Calculated properties

CoSi2 (Fm-3m), neutral Co-site vacancy (V_Co), Δμ_Co = 0 relative to the pure element / r2SCAN+rVV10 on rescaled r2SCAN geometries (remark: not checked against measurements) / formation energy E_f: 2.1 eV
NbB2 (P6/mmm), neutral Nb-site vacancy (V_Nb), Δμ_Nb = 0 relative to the pure element / RPBE on rescaled r2SCAN geometries (remark: not checked against measurements; the real crystal is probably full of vacancies, unlike this ideal one) / formation energy E_f: 1.4 eV